Formula  Space group  Theory  Result
ScHCl2  P63/mmc  rev-vdW-DF2  density 2.90 g/cm³; energy above competing phases -11 meV/atom
CrLi2O3  C2/c, No. 15  r2SCAN+U  bulk modulus 92 GPa